Computed values

Q: What does one-shot HSE06 on r2SCAN+rVV10 orbitals and geometries give for a free-standing (10-10) film of 8 cation layers cut from hexagonal (P-3m1) La2O3 (indexed on a 3.9 × 3.9 × 6.1 Å cell, bare) (remark: not checked against measurements; the k-mesh can miss a band edge)?
A: The electron affinity from the bulk band edge for the surface with the higher vacuum level is 0.95 eV and the electron affinity χ of the lower-E_vac face, referenced to the bulk conduction band minimum is 0.92 eV.

Q: What does r2SCAN+rVV10 give for a substrate-free brookite-type TiO2 film ((210) orientation, 4 cation layers) (indexed on a 9.2 × 5.4 × 5.1 Å cell, with 4 HF taken up on each face per 73 Å² cell) (remark: not checked against measurements; sensitive to the arrangement of H; the k-mesh can miss a band edge)?
A: The bulk-referenced electron affinity (average of the two surfaces) is 5.03 eV.

Task: estimate the one-shot HSE06 on r2SCAN+rVV10 orbitals and geometries result for a free-standing (-111) film of 3 cation layers cut from monoclinic (P21/c) ZrO2 (with 4 H2O taken up on each face per 44 Å² cell) (remark: not checked against measurements; some molecules are loosely bound and turn easily; sensitive to the arrangement of H; the k-mesh can miss a band edge).
Answer: electron affinity from the bulk band edge for the surface with the higher vacuum level 1.05 eV

Task: estimate the HSE06 on r2SCAN+rVV10 geometries result for a freestanding (100)-oriented antipolar Pbca Hf0.5Zr0.5O2 thin film with a thickness of 6 cation layers (indexed on a 10.0 × 5.2 × 5.1 Å cell, Hf and Zr in alternate planes, with 2 NH3 taken up on each face per 27 Å² cell) (remark: not checked against measurements; the lowest empty level may be a vacuum state; sensitive to the arrangement of H; the k-mesh can miss a band edge).
Answer: electron affinity referenced to the mean vacuum level of the two surfaces 0.57 eV and calculated band gap (counting any surface states) 4.71 eV

Task: estimate the r2SCAN+rVV10 result for an isolated slab with 5 metal-atom layers built from bulk ferroelectric Pca21 HfO2 in the (111) orientation (polar axis c, with 4 × (O replaced by NH) on each face per 45 Å² cell) (remark: not checked against measurements; sensitive to the arrangement of H; the k-mesh can miss a band edge).
Answer: electron affinity (EA) based on the bulk conduction band edge, on the face with negative polarisation charge 1.23 eV